Computed values

formula  system  method  remark  result
amorphous mixed oxide of indium, gallium and zinc in the atomic proportions 1:1:2  O atom (bonded to 2 Ga and 1 Zn; 3.97 Å from the defect) at interstitial H (charge +1; as a hydroxyl; nearest metals Zn at 2.3 Å, Zn at 2.4 Å, Ga at 2.8 Å, Zn at 3.1 Å and Ga at 3.2 Å)  HSE06 on r2SCAN geometries  such values missed their lab check; a learned potential made the glass  ¹⁷O QCC (C_Q) 5.44 MHz
amorphous ternary oxide containing gallium and zinc in a mole ratio of 1 to 1  O atom (bonded to 2 Ga and 1 Zn; 2.72 Å from the defect) at an O vacancy holding one H (charge -1; as H on metal; the missing O was bonded to 2 Ga and 2 Zn; nearest metals Ga at 1.1 Å, Ga at 1.7 Å, Zn at 2.3 Å, Zn at 2.4 Å and Zn at 3.5 Å)  HSE06 on r2SCAN geometries  such values missed their lab check; a learned potential made the glass; metals trap two of the electrons  ¹⁷O QCC (C_Q) 5.85 MHz
amorphous ternary oxide containing gallium and zinc in a mole ratio of 5 to 1  O atom (bonded to 3 Ga at 1.91 to 1.98 Å), pristine, quenched model 8  r2SCAN with semicore states  such values missed their lab check; a learned potential made the glass  ¹⁷O QCC (C_Q) 5.92 MHz
amorphous mixed oxide of indium, gallium and zinc in the atomic proportions 2:1:3  O atom (bonded to 1 Ga and 2 Zn; 2.46 Å from the defect) at an O vacancy holding one H (charge -1; as H on metal; the missing O was bonded to 1 In, 1 Ga and 1 Zn; nearest metals Zn at 1.7 Å, Ga at 1.7 Å, In at 2.3 Å, In at 2.8 Å and Zn at 3.2 Å)  LAK on r2SCAN geometries  such values missed their lab check; a learned potential made the glass; it may ionize in a larger cell; metals trap two of the electrons, and in HSE06 such forms are almost never as stable as charge +1; the sign means little, as η is near 1  ¹⁷O QCC (C_Q) -4.24 MHz
amorphous mixed oxide of indium, gallium and zinc in the atomic proportions 1:3:6  O atom (bonded to 2 Ga and 1 Zn; 2.49 Å from the defect) at an O vacancy (charge +2; the missing O was bonded to 2 Ga and 1 Zn; nearest metals Ga at 1.6 Å, Ga at 2.0 Å, Zn at 2.4 Å, Ga at 3.3 Å and Zn at 3.3 Å)  LAK on r2SCAN geometries  such values missed their lab check; a learned potential made the glass; includes a lasting rearrangement of the glass  ¹⁷O QCC (C_Q) 4.51 MHz
amorphous ternary oxide containing indium and zinc in a mole ratio of 2 to 1  O atom (bonded to 3 In and 1 Zn; 2.56 Å from the defect) at an O vacancy with one H 2.7 Å away (charge -1; as H on metal; the missing O was bonded to 3 In and 1 Zn; the metals nearest to the vacant site are In at 1.5 Å, In at 2.1 Å, Zn at 2.2 Å, In at 2.4 Å and In at 3.7 Å)  HSE06 on r2SCAN geometries  such values missed their lab check; a learned potential made the glass; it may ionize in a larger cell; metals trap two of the electrons, and in HSE06 such forms are almost never as stable as charge +1  ¹⁷O QCC (C_Q) 3.25 MHz
amorphous ternary oxide containing indium and zinc in a mole ratio of 5 to 1  O atom (neighbours Zn at 1.89 Å (which has 4 O), In at 2.07 Å (5 O), In at 2.14 Å (5 O), In at 2.34 Å (4 O); 2.79 Å from the defect) at an O vacancy (charge 0; the missing O was bonded to 3 In; nearest metals In at 1.5 Å, In at 1.9 Å, In at 2.7 Å, In at 2.8 Å and Zn at 2.9 Å)  HSE06 on r2SCAN geometries  such values missed their lab check; a learned potential made the glass  ¹⁷O QCC (C_Q) 3.75 MHz; asymmetry parameter of the nuclear quadrupole interaction 0.31
amorphous ternary oxide containing indium and zinc in a mole ratio of 1 to 2  O atom (of a hydroxyl; neighbours Zn at 2.11 Å (which has 5 O), Zn at 2.13 Å (4 O), In at 2.32 Å (5 O); H at 0.989 Å; 0.99 Å from the defect) at interstitial H (charge +1; as a hydroxyl; nearest metals Zn at 2.4 Å, Zn at 2.5 Å, Zn at 2.6 Å, In at 2.7 Å and Zn at 3.0 Å)  HSE06 on r2SCAN geometries  such values missed their lab check; a learned potential made the glass  ¹⁷O QCC (C_Q) -4.56 MHz; asymmetry parameter of the nuclear quadrupole interaction 0.77
amorphous ternary oxide containing indium and gallium in a mole ratio of 2 to 1  O atom (bonded to 3 In and 1 Ga; 3.09 Å from the defect) (the lower in coupling of 2 such) at an O vacancy holding one H (charge +1; as H on metal; the missing O was bonded to 2 In and 1 Ga; nearest metals Ga at 1.9 Å, In at 2.1 Å, In at 2.7 Å, In at 3.3 Å and In at 3.5 Å)  LAK on r2SCAN geometries  such values missed their lab check; a learned potential made the glass  ¹⁷O QCC (C_Q) 2.13 MHz
amorphous Ga2O3  O atom (bonded to 3 Ga; 3.17 Å from the defect) at an O vacancy (charge 0; the missing O was bonded to 3 Ga; nearest metals Ga at 1.6 Å, Ga at 1.8 Å, Ga at 2.1 Å, Ga at 3.1 Å and Ga at 3.3 Å)  r²SCAN  such values missed their lab check; a learned potential made the glass; the sign means little, as η is near 1  ¹⁷O QCC (C_Q) -4.75 MHz; asymmetry parameter of the nuclear quadrupole interaction 0.99
amorphous In-Ga oxide (In:Ga = 1:5)  O atom (neighbours Ga at 1.81 Å (which has 4 O), Ga at 1.84 Å (4 O), Ga at 2.04 Å (3 O); 2.94 Å from the defect) at an O vacancy (charge 0; the missing O was bonded to 4 Ga; nearest metals Ga at 1.5 Å, Ga at 2.0 Å, Ga at 2.3 Å, Ga at 2.4 Å and Ga at 3.3 Å)  HSE06 on r2SCAN geometries  such values missed their lab check; a learned potential made the glass  ¹⁷O QCC (C_Q) 5.96 MHz; asymmetry parameter of the nuclear quadrupole interaction 0.74
amorphous Ga-Zn oxide (Ga:Zn = 2:1)  O atom (bonded to 3 Ga; 3.85 Å from the defect) at interstitial H (charge -1; as H on metal; nearest metals Ga at 1.6 Å, Ga at 2.0 Å, Ga at 2.5 Å, Ga at 3.1 Å and Zn at 3.4 Å)  r²SCAN  such values missed their lab check; a learned potential made the glass; usually not the lowest form at this charge  ¹⁷O QCC (C_Q) 5.76 MHz; asymmetry parameter of the nuclear quadrupole interaction 0.06
amorphous In2O3  O atom (bonded to 3 In; 2.67 Å from the defect) at an O vacancy (charge 0; the missing O was bonded to 3 In; nearest metals In at 1.9 Å, In at 2.0 Å, In at 2.3 Å, In at 2.5 Å and In at 3.4 Å)  HSE06 on r2SCAN geometries  such values missed their lab check; a learned potential made the glass; it may ionize in a larger cell; includes a lasting rearrangement of the glass  ¹⁷O QCC (C_Q) 6.10 MHz
amorphous ternary oxide containing indium and zinc in a mole ratio of 1 to 5  O atom (bonded to 3 Zn; to 4 Zn without the defect; 2.31 Å from the defect) at an O vacancy holding one H (charge +1; as H on metal; the missing O was bonded to 4 Zn; nearest metals Zn at 1.9 Å, Zn at 2.0 Å, Zn at 2.2 Å, Zn at 2.3 Å and Zn at 2.7 Å)  LAK on r2SCAN geometries  such values missed their lab check; a learned potential made the glass  ¹⁷O QCC (C_Q) 3.39 MHz
amorphous mixed oxide of indium, gallium and zinc in the atomic proportions 5:1:3  O atom (bonded to 4 In; 3.20 Å from the defect) at interstitial H (charge -1; as a hydroxyl; nearest metals In at 2.5 Å, In at 2.6 Å, In at 2.6 Å, Ga at 2.7 Å and Zn at 3.0 Å)  HSE06 on r2SCAN geometries  such values missed their lab check; a learned potential made the glass; it may ionize in a larger cell; metals trap two of the electrons, and in HSE06 such forms are almost never as stable as charge +1  ¹⁷O QCC (C_Q) 1.68 MHz
amorphous ternary oxide containing indium and gallium in a mole ratio of 3 to 1  O atom (bonded to 4 In; 3.83 Å from the defect) at interstitial H (charge +1; as a hydroxyl; nearest metals In at 2.7 Å, In at 2.7 Å, In at 2.8 Å, Ga at 3.1 Å and In at 3.5 Å)  r²SCAN  such values missed their lab check; a learned potential made the glass  ¹⁷O QCC (C_Q) 3.24 MHz; asymmetry parameter of the nuclear quadrupole interaction 0.77
amorphous In-Ga-Zn oxide (In:Ga:Zn = 2:3:1)  O atom (bonded to 2 In and 2 Ga; 2.60 Å from the defect) at an O vacancy holding two H (charge 0; as two H on metals; the missing O was bonded to 1 In and 2 Ga; nearest metals Ga at 1.8 Å, In at 2.2 Å, Ga at 2.4 Å, Ga at 3.4 Å and Ga at 3.8 Å)  LAK on r2SCAN geometries  such values missed their lab check; a learned potential made the glass  ¹⁷O QCC (C_Q) 2.22 MHz
amorphous mixed oxide of indium, gallium and zinc in the atomic proportions 3:2:1  O atom (bonded to 2 In and 2 Ga; 3.90 Å from the defect) at an O vacancy (charge 0; the missing O was bonded to 3 In; nearest metals In at 1.9 Å, In at 1.9 Å, In at 2.5 Å, In at 3.0 Å and Ga at 3.4 Å)  HSE06 on r2SCAN geometries  such values missed their lab check; a learned potential made the glass  ¹⁷O QCC (C_Q) 2.57 MHz
amorphous mixed oxide of indium, gallium and zinc in the atomic proportions 1:4:1  O atom (bonded to 2 In and 2 Ga; 3.91 Å from the defect) at interstitial H (charge +1; as a hydroxyl; nearest metals Ga at 2.4 Å, Ga at 2.4 Å, Ga at 2.7 Å, In at 3.1 Å and Ga at 3.1 Å)  LAK on r2SCAN geometries  such values missed their lab check; a learned potential made the glass  ¹⁷O QCC (C_Q) -2.03 MHz
amorphous In-Ga-Zn oxide (In:Ga:Zn = 1:2:1)  O atom (bonded to 1 In and 2 Ga at 1.84 to 2.13 Å), defect-free, quenched sample 8  LAK on r2SCAN geometries  such values missed their lab check; a learned potential made the glass  ¹⁷O QCC (C_Q) 5.21 MHz
amorphous ternary oxide containing indium and gallium in a mole ratio of 1 to 2  O atom (bonded to 3 Ga; to 4 Ga without the defect; 1.59 Å from the defect) at an O vacancy (charge 0; the missing O was bonded to 1 In and 2 Ga; nearest metals Ga at 1.7 Å, In at 1.8 Å, Ga at 2.4 Å, Ga at 3.4 Å and Ga at 3.4 Å)  LAK on r2SCAN geometries  such values missed their lab check; a learned potential made the glass; it may ionize in a larger cell  ¹⁷O QCC (C_Q) 5.21 MHz
amorphous ternary oxide containing gallium and zinc in a mole ratio of 1 to 5  O atom (bonded to 4 Zn; 3.51 Å from the defect) at interstitial H (charge -1; as a hydroxyl; nearest metals Zn at 2.4 Å, Ga at 2.4 Å, Zn at 2.5 Å, Zn at 2.7 Å and Zn at 2.7 Å)  LAK on r2SCAN geometries  such values missed their lab check; a learned potential made the glass; metals trap two of the electrons, and in HSE06 such forms are almost never as stable as charge +1; includes a lasting rearrangement of the glass  ¹⁷O QCC (C_Q) -1.80 MHz
amorphous mixed oxide of indium, gallium and zinc in the atomic proportions 10:1:1  O atom (bonded to 4 In; 3.88 Å from the defect) at an O vacancy (charge +2; the missing O was bonded to 3 In and 1 Ga; nearest metals Ga at 2.2 Å, In at 2.3 Å, In at 2.8 Å and Ga at 3.9 Å)  r²SCAN  such values missed their lab check; a learned potential made the glass; includes a lasting rearrangement of the glass  ¹⁷O QCC (C_Q) 2.98 MHz; asymmetry parameter of the nuclear quadrupole interaction 0.52
amorphous In-Ga oxide (In:Ga = 1:1)  O atom (bonded to 2 In and 1 Ga; 2.86 Å from the defect) at an O vacancy (charge +2; the missing O was bonded to 2 In and 1 Ga; nearest metals In at 2.1 Å, In at 2.7 Å, Ga at 3.0 Å, Ga at 3.0 Å and Ga at 3.2 Å)  HSE06 on r2SCAN geometries  such values missed their lab check; a learned potential made the glass; includes a lasting rearrangement of the glass  ¹⁷O QCC (C_Q) 6.09 MHz
amorphous mixed oxide of indium, gallium and zinc in the atomic proportions 1:1:4  O atom (bonded to 4 Zn; 2.58 Å from the defect) at an O vacancy with one H 3.4 Å away (charge -1; as H on metal; the missing O was bonded to 1 Ga and 2 Zn; the metals nearest to the vacant site are Zn at 1.6 Å, Zn at 1.7 Å, Zn at 2.1 Å, Zn at 2.2 Å and Zn at 3.3 Å)  LAK on r2SCAN geometries  such values missed their lab check; a learned potential made the glass; it may ionize in a larger cell; metals trap two of the electrons, and in HSE06 such forms are almost never as stable as charge +1; includes a lasting rearrangement of the glass  ¹⁷O QCC (C_Q) -2.49 MHz